Calculated properties

| Formula | Space group | System | Theory | Remark | Quadrupole coupling eQVzz/h of ⁶⁹Ga [MHz] | Field-gradient asymmetry η | Net spin on the atom (in its Voronoi cell) [electrons] | Net s spin on the atom (in its PAW sphere) [electrons] | Net p spin on the atom (in its PAW sphere) [electrons] | Net d spin on the atom (in its PAW sphere) [electrons] |
|---|---|---|---|---|---|---|---|---|---|---|
| wurtzite GaN | P63mc | O on N's site next to a vacancy of Ga, charge 0, spin 1, about Cs symmetry, nucleus: Ga with 4 N at 1.93 to 1.94 Å, 1.93 Å from the atom with the most spin, mean of 2 alike | HSE06 | the ground state is unsure | 8.25 | 0.39 | -0.001 | -0.005 | -0.009 | 0.010 |